1. Ru7IrNi2 (P3m1, No. 156): PET-OMat-S (machine-learned potential) volume 13.4 Å³ per atom
2. Kr (P63/mmc): rVV10 volume 42.3 Å³ per atom
3. Sc2TaFe (Imm2): OFR2 volume 17.8 Å³ per atom
4. Cd3In2Al (Cmmm, No. 65), -2.4% biaxial strain in the (001) plane: DFT-PBEsol volume 21.9 Å³ per atom
5. Pt2Ni3Al5 (P2/m, No. 10): PET-OMat-S (machine-learned potential) volume 13.1 Å³ per atom
6. PtAlO4 (I4_1md, No. 109): DFT-PBEsol volume 9.8 Å³ per atom
7. Zn3NbAu4 (P4/mmm, No. 123): HISS volume 16.1 Å³ per atom
8. CsRb2ReO4 (I-4, No. 82): SevenNet-0 (machine-learned potential) volume 23.4 Å³ per atom